{"compound": "wurtzite AlN", "space_group": "P63mc", "system": "Be on Al's site next to Ge on Al's site, in its lowest form at each charge", "method": "HSE06", "remark": "not checked against measurements", "E_f(strained) − E_f(unstrained) for q = +1 at EF = E_VBM, hydrostatic ΔV/V0 = -1.5% [meV]": -30, "E_f(strained) − E_f(unstrained) for q = +1 at EF = E_VBM, hydrostatic ΔV/V0 = +1.5% [meV]": 25, "change in defect formation energy at -2% biaxial strain in the (001) plane for charge state +1, with the Fermi level at the VBM [meV]": -320, "change in defect formation energy at +2% biaxial strain in the (001) plane for charge state +1, with the Fermi level at the VBM [meV]": 316, "ΔE_form (-1% strain, uniaxial stress ∥ [100], q = +1, EF at VBM, most stable orientation) [meV]": -64, "ΔE_form (+1% strain, uniaxial stress ∥ [100], q = +1, EF at VBM, most stable orientation) [meV]": 56}
{"compound": "orthorhombic TiSi2", "space_group": "No. 63", "system": "vacancy-assisted Ca migration, substituting for Si, with an Si vacancy partner, cell setting a < c < b, rich conditions bounded by the elemental phases or by spontaneous vacancy formation, other compounds neglected", "method": "r2SCAN", "remark": "this method missed its lab check; diffusion in real samples may be far faster", "activation energy of diffusion with equilibrium vacancies, Ti-rich [eV]": 0.49, "activation energy of diffusion with equilibrium vacancies, Si-rich [eV]": 1.20}
{"compound": "amorphous mixed oxide of indium, gallium and zinc in the atomic proportions 2:1:3", "system": "Zn atom (bonded to 4 O; 3.40 Å from the defect) at an O vacancy holding one H (charge -1; as H on metal; the missing O was bonded to 3 In; nearest metals In at 2.1 Å, In at 2.6 Å, In at 2.6 Å, Ga at 2.6 Å and Ga at 3.1 Å)", "method": "r2SCAN", "remark": "such values missed their lab check; a learned potential made the glass; the structure isn't a minimum in HSE06; it may ionize in a larger cell; metals trap two of the electrons, and in HSE06 such forms are almost never as stable as charge +1", "electric quadrupole interaction constant C_Q(⁶⁷Zn) [MHz]": -25.9, "EFG asymmetry parameter η": 0.89}
{"compound": "Ti–N bond cleavage in Ti(OH)3-NHTi(OH)3 (a cluster model of the oxidized titanium nitride surface) by Cl⁻ in aqueous solution", "system": "3 added explicit waters, c(etchant) = 1 mol/L, via initial addition of the new group to the metal", "method": "B3LYP-D4/C-PCM", "remark": "this method missed its lab check; the metal has fewer neighbors than in many solids, so may react far more easily than its film; the metal may hold too few waters; ωB97M-V's barriers on metals are below measured ones; forms with a further bridge, which can be much lower, were left out", "G(top) − G(bottom) at 25 °C for the two points that set the ωB97M-V barrier [kJ/mol]": 23.5}
{"compound": "a-Ga-Zn-O (cation ratio Ga:Zn = 5:1)", "system": "O atom (bonded to 2 Ga and 1 Zn at 1.78 to 2.32 Å), non-defective cell, melt-quench realization 5", "method": "HSE06 on r2SCAN geometries", "remark": "such values missed their lab check; a learned potential made the glass", "nuclear quadrupole coupling constant C_Q of ¹⁷O [MHz]": 5.53}
{"compound": "a-In-Zn-O (cation ratio In:Zn = 1:3)", "system": "Zn atom (neighbours O at 1.93, 1.96 and 1.96 Å; H at 1.84 Å; nearest metal In at 3.09 Å; 1.84 Å from the defect) at an O vacancy holding one H (charge +1; as H on metal; the missing O was bonded to 1 In and 3 Zn; nearest metals In at 1.8 Å, Zn at 2.1 Å, Zn at 2.2 Å, Zn at 2.2 Å and In at 3.3 Å)", "method": "LAK ΔSCF on r2SCAN geometries", "remark": "not checked against measurements; a learned potential made the glass; without the cell's charged background, about 0.2 eV higher per unit of positive charge", "Zn 2p XPS binding energy shift vs. the mean over Zn atoms in the defect-free film [eV]": 0.16}
{"compound": "amorphous mixed oxide of indium, gallium and zinc in the atomic proportions 2:3:1", "system": "O atom (bonded to 2 Ga and 1 Zn; 2.46 Å from the defect) at interstitial H (charge -1; as H on metal; nearest metals Zn at 1.6 Å, Ga at 1.7 Å, Ga at 3.2 Å, Ga at 3.5 Å and Zn at 3.6 Å)", "method": "r2SCAN", "remark": "such values missed their lab check; a learned potential made the glass; usually not the lowest form at this charge", "nuclear quadrupole coupling constant C_Q of ¹⁷O [MHz]": 6.04, "EFG asymmetry parameter η": 0.18}
{"compound": "bare monoclinic HfO2(-111)", "system": "Cl atom (bonded to 2 Hf of the surface) of reacted PCl3 (split into Cl2P (on Hf and O) and Cl (on Hf)), coverage 0.76 per nm²", "method": "HSE06 ΔSCF on r2SCAN+rVV10 geometries", "remark": "not checked against measurements; other products may be lower", "Cl 2p3/2 binding energy shift relative to Cl bonded to P in gas-phase PCl3 [eV]": -2.89}
{"compound": "a-In-Ga-O (cation ratio In:Ga = 2:1)", "system": "O atom (bonded to 4 In; 3.82 Å from the defect) at interstitial H (charge +1; as a hydroxyl; nearest metals In at 2.5 Å, In at 2.5 Å, In at 2.6 Å, In at 2.9 Å and Ga at 3.0 Å)", "method": "r2SCAN", "remark": "not checked against measurements; a learned potential made the glass; without the cell's charged background, about 0.2 eV higher per unit of positive charge; with the core hole its sign may differ", "initial-state oxygen 1s core-electron binding energy minus its mean value in the film without defects [eV]": 0.19, "initial-state O 1s core-level binding energy shift relative to the same atom in the defect-free structure [eV]": 0.10}
{"compound": "alpha-cristobalite SiO2 (101) surface carrying 4.9 × 10¹⁴ single silanols/cm²", "system": "band of the bend of CH bonded to two C and O (mixed with the umbrella of CH3 bonded to C; 3 modes per cell) at the reacting site after the step O-SiMe3* + [AlMe2(OiPr)]2 → O-Al2Me3(OiPr)2* + SiMe4 (earlier: SiMe3(NMe2) binds at O-H and loses NMe2 as HNMe2), cell covering 1.6 square nanometres", "method": "rev-vdW-DF2", "remark": "not checked against measurements; the product may have lower forms", "infrared band strength per cell for out-of-plane polarisation [km/mol]": 4.2}
{"compound": "the aqueous cleavage of the Si-H bond of Si(SiH3)3-H (a cluster model of silicon) by HF", "system": "no further explicit waters, etchant at 1 mol/L, direct path with no adduct", "method": "PBE0-D3(BJ)/SMD//B3LYP-D4", "remark": "this method missed its lab check", "ΔG‡ at 25 °C (maximum rise in G from the reactants or any prior minimum) [kJ/mol]": 174.8, "log10 of the reaction rate per bond in 1/s from the Eyring equation at 25 °C with 1 M etchant": -17.8}
{"compound": "Ge", "system": "substitutional Na, charge state -3, off-site Na (interstitial–vacancy-like), free-carrier scattering neglected, defect concentration 1×10²⁰ cm⁻³", "method": "PBEsol (partly with r2SCAN force constants) + T-matrix and Boltzmann transport", "remark": "the same calculation in r2SCAN missed its lab check on dopants that give free carriers; from a small supercell, whose images affect the defect strongly; the host's gap nearly or wholly closes in this functional; rough, as an atom is too loosely held to be harmonic; sensitive to a small gap between the defect's levels", "lattice thermal conductivity (T = 300 K, boundary mean free path Λb = 20 nm) [W/(m·K)]": 4.56, "lattice thermal conductivity (T = 300 K, boundary mean free path Λb = 100 nm) [W/(m·K)]": 7.08, "lattice thermal conductivity (T = 300 K, boundary mean free path Λb = 1000 nm) [W/(m·K)]": 10.3}
{"compound": "bare β-Si3N4(0001)", "system": "I atom (bonded to Si of the surface) of reacted SiH2I2 (split into H2ISi (on N and Si) and I (on Si)), coverage 0.67 per nm²", "method": "r2SCAN+rVV10", "remark": "the surface is metastable, as it has a lower form; other products may be lower", "I–Si bond length to the surface [Å]": 2.44, "height relative to the topmost heavy atom of the surface before adsorption [Å]": 2.0}
{"compound": "polar orthorhombic (Pca21) HfO2 with S on 6.25% of the anion sites", "system": "stress-free, Hf32O60S4 cell", "method": "PBEsol", "remark": "not checked against measurements", "unit-cell parameter a [Å]": 5.280, "b lattice parameter [Å]": 5.101, "lattice constant c [Å]": 5.059}
{"compound": "gaseous Al(EtCp)", "system": "name: (ethylcyclopentadienyl)aluminium", "method": "binary-encounter-Bethe (BEB) theory on G0W0 levels//ωB97X-D3(BJ)", "remark": "not checked against measurements", "8 eV total electron ionisation (EI) cross-section [Å²]": 0.0561, "10 eV total electron ionisation (EI) cross-section [Å²]": 1.20, "12 eV total electron ionisation (EI) cross-section [Å²]": 2.64, "15 eV total electron ionisation (EI) cross-section [Å²]": 5.15, "20 eV total electron ionisation (EI) cross-section [Å²]": 9.87, "30 eV total electron ionisation (EI) cross-section [Å²]": 16.2}
{"compound": "amorphous In-Ga-Zn oxide (In:Ga:Zn = 3:1:1)", "system": "O atom (neighbours In at 2.06 Å (which has 5 O), In at 2.12 Å (6 O), In at 2.17 Å (7 O)), defect-free, quenched sample 7, 1 eV broadening, energy scale calibrated to ZnO's measured peak", "method": "r2SCAN with half a core hole", "remark": "such values missed their lab check; a learned potential made the glass", "rising-edge energy at 0.25 Mb in the O K-edge absorption spectrum [eV]": 531.31, "O K-edge XAS intensity-weighted average energy (IWAE, 528–548 eV) [eV]": 538.45, "O K-edge NEXAFS peak position (1st of 2) [eV]": 533.2, "O K-edge absorption peak energy (2nd of 2 peaks) [eV]": 538.5}
{"compound": "gas-phase insertion SiH(N(CH3)2)3 + SiCl2 → CH3N(CH3)Si(N(CH3)2)(SiHCl2)N(CH3)CH3", "method": "r2SCAN-D4//ωB97X-D3(BJ)", "enthalpy of reaction at 298 K [kJ/mol]": -158.6}
{"compound": "substitutional F on the O site in amorphous Ga-Zn-O (Ga:Zn = 2:1)", "system": "O site, d(O–Ga) = 1.84, 1.88 Å and d(O–Zn) = 1.96 Å in the pristine structure, EF = E_CBM, chemical potentials from ½F2 and ½O2", "method": "r2SCAN", "remark": "a learned potential made the glass; not checked against measurements; one site in one model", "energy required to form the defect in charge state -1 [eV]": 0.62}
{"compound": "hexagonal NbSi2", "space_group": "No. 180", "system": "C40 structure, (0001)[-12-10] shear, all other stress components relaxed", "method": "r2SCAN", "minimum optical phonon frequency at Γ (21% shear strain, imaginary shown as negative) [THz]": 2.51}
{"compound": "SiH3CH3* → CH3* + SiH3* on the (100) face of CoSi, Co/Si-terminated, with 3.4 CO nm⁻² preadsorbed", "system": "1.17 nm² of surface per periodic cell", "method": "r2SCAN+rVV10//rev-vdW-DF2", "remark": "the same calculation in rev-vdW-DF2 missed its lab check on clean surfaces' barriers; the slab's lower magnetic state isn't used", "intrinsic activation energy of the surface step, from the adsorbed reactant [eV]": 1.21, "reverse activation barrier from the separately adsorbed products [eV]": 1.44, "transition-state energy referenced to the vapour-phase reactant [eV]": -0.48}
{"compound": "4H-SiC", "space_group": "No. 186", "system": "Ru-for-Si substitution, 4H polytype, Si(h) site, q = 0", "method": "HSE06 (partly with r2SCAN force constants) + T-matrix", "remark": "not checked against measurements; from a small supercell, whose images affect the defect strongly", "lowest phonon resonance frequency (sharp or broad resonance) in the scattering phase shifts [THz]": 4.5}
{"compound": "a Si vacancy near the interface of SiO2 on 4H-SiC(1-100)", "system": "3.8 Å into the 4H-SiC from interface 2, at a site bonded to 4 C", "method": "HSE06", "remark": "one site in one model", "total spin moment in charge state -1 [μ_B]": 3, "smallest C-C interatomic distance across the vacant site (charge state -1) [Å]": 3.34, "peak single-atom spin from Hirshfeld population analysis, on C, in the -1 charge state [μ_B]": 0.51}
{"compound": "LaLuO3 perovskite", "system": "epitaxial (110) film, in-plane biaxial strain of +2%, orthorhombic Pnma, pseudocubic a ≤ b, monodomain, 0 K, strain held fixed", "method": "PBEsol", "remark": "not checked against measurements", "effective dielectric constant perpendicular to the film plane over a ±1 MV/cm field range": 29.9, "induced OOP polarization at a bias field of 1 MV/cm [μC/cm2]": 2.56, "energy stored per unit volume at a through-thickness field of 1 MV/cm [J/cm³]": 1.29}
{"compound": "tetragonal (P42/nmc) Hf0.5Zr0.5O2 with Y on 12.5% of the cation sites and F on 6.25% of the anion sites", "system": "stress-free, one quasi-random Hf14Zr14Y4O60F4 cell", "method": "r2SCAN+rVV10", "remark": "the tetragonal cell is distorted, and is tetragonal only on average; the cell is held, and may deform if free", "average dynamical charge of Y, Born (transverse) [e]": 3.92, "average dynamical charge of Hf, Born (transverse) [e]": 5.22, "average dynamical charge of Zr, Born (transverse) [e]": 5.32, "average dynamical charge of O, Born (transverse) [e]": -2.61, "average dynamical charge of F, Born (transverse) [e]": -1.60}